DFT results

TlFeCl4 (P21/m) by r2SCAN+U+rVV10 => Weiss constant θ -19 K
MnAu4Al2 (I4/mmm) by r²SCAN => absolute value of the spin moment μ_S at the Mn site (SOC included) 4.05 μ_B
LiIn2CrF6 (Fm-3m) by r2SCAN+U => closest Cr–F contact distance 1.93 Å, closest Li–F contact distance 2.16 Å, closest In–F contact distance 2.90 Å
YZr5In6 (Immm) by r²SCAN => site-resolved magnetic moment (Y) 0.20 μ_B
MgZn5Ga6 (P2/m) by r²SCAN => spectral width of the hyperbolic regime 0.00 eV, average interband ε₂ between 800 and 2500 nm 50
V2Rh5Ge (Pbam) by r²SCAN => per-atom electron population of the occupied Ge(4p) states 2.9, Ge 4p-band center vs. E_F (occupied states) -4.68 eV
Hf2SbAs (P63/mmc) by r²SCAN => density of states at the Fermi level 0.23 per eV per atom
Na4InNp3N8 (C2/m) by r²SCAN => magnetic moment per atom 0.1 Bohr magnetons per atom
LaClF2 (Cmcm) by r²SCAN => mean Bader atomic volume of lanthanum 18.0 Å³, mean Bader atomic volume of chlorine 29.6 Å³, mean Bader atomic volume of fluorine 13.5 Å³
SnSiSe3 (P-31m) by r2SCAN+rVV10 => closest Si–Se contact distance 2.28 Å, closest Sn–Se contact distance 2.88 Å
Y3GaN2 (P63/mmc) by r²SCAN => closest Y–N contact distance 2.40 Å, closest Y–Ga contact distance 3.12 Å
C10H8CdCl2N2 (C2/c) by r2SCAN+rVV10 => stiffness matrix element C11 20.3 GPa, stiffness matrix element C12 8.6 GPa, stiffness matrix element C13 14.6 GPa, stiffness matrix element C22 45.0 GPa, stiffness matrix element C23 10.1 GPa, stiffness matrix element C33 24.4 GPa
V4Mn3Ir (Pmmm) by r²SCAN => ε_2 at 3 eV excluding the intraband (Drude) term 19, ε_2 at 5 eV excluding the intraband (Drude) term 11
K2CrH2F8 (P21/c) by r2SCAN+U shifted to the HSE06 gap => refractive index n (λ → ∞) 1.46, optical dielectric constant 2.13, n at 589 nm 1.47, long-wavelength Δn 0.072, birefringence (λ = 589 nm) 0.081, Abbe number 42
Li2SnN2 (P-3m1) by r²SCAN => effective hole mass parallel to the ab plane 0.63 m_0, hole eff. mass (c direction) 2.9 m_0
TaPd2Cu2 (C2/m) by r²SCAN => stiffness matrix element C46 5.5 GPa